DFT results

r2SCAN+rVV10 run on AuBe7Cd32Te40 (No. 82) finished: calculated energy gap = 0.00 eV
r2SCANh run on TlAg16Ga7Al8S32 (I-4) finished: calculated energy gap = 2.40 eV
HSE06 run on CdHg2Se3 (No. 9) finished: calculated energy gap = 0.38 eV
HSE06 run on GdSbBr6 (C2) finished: calculated energy gap = 3.74 eV
HSE06 run on Ba3La4O9 (No. 9) finished: calculated energy gap = 5.14 eV
HSE06 run on Ga3SiCN3 (P3m1) finished: calculated energy gap = 3.48 eV
r2SCANh run on Mg8Cd7ZnO16 (P-1) finished: calculated energy gap = 3.03 eV
HSE06 run on Fe2P2Rb (No. 139) finished: calculated energy gap = 1.18 eV
HSE06 run on bridgmanite (magnesium metasilicate) finished: calculated energy gap = 7.95 eV [observed: MgSiO3 (enstatite, Pbca): band gap = 8.8 eV (300 K, normal-incidence specular reflectance)]
r²SCAN run on C3Ta2Zr2 (No. 12) finished: calculated energy gap = 0.00 eV
DD-r2SCANH with spin-orbit coupling run on Mg2STe (No. 122) finished: calculated energy gap = 4.16 eV
r2SCAN+U+rVV10 run on FeLaO6SrTi (No. 216) finished: calculated energy gap = 2.48 eV
HSE06 run on Cu2GeHgS3Te (No. 8) finished: calculated energy gap = 0.91 eV
HSEsol run on BeGe2Sb4Zn (No. 121) finished: calculated energy gap = 0.00 eV
r2SCANh run on Mg16O48Sn15Ti (No. 146) finished: calculated energy gap = 4.58 eV
r²SCAN run on Be32Se31I (P-43m) finished: calculated energy gap = 0.00 eV
HSE06 run on Cu3Hf3N (No. 227) finished: calculated energy gap = 0.00 eV
HSE06 run on Sc4O4Te3 (Amm2) finished: calculated energy gap = 0.00 eV
r²SCAN run on Cu2ZnIn2S5 (C2221) finished: calculated energy gap = 0.63 eV
r²SCAN run on CuRh3Zn4 (No. 139) finished: calculated energy gap = 0.00 eV
r2SCAN+U run on Li7O16W5 (No. 1) finished: calculated energy gap = 1.21 eV
HSE06 run on AgMgGaTe3 (C222) finished: calculated energy gap = 1.30 eV
DD-RSH-CAM with spin-orbit coupling run on CdCsLuTe3 (No. 63) finished: calculated energy gap = 2.32 eV
HSE06+D3 run on Au2GeHgSe2Te2 (No. 5) finished: calculated energy gap = 1.56 eV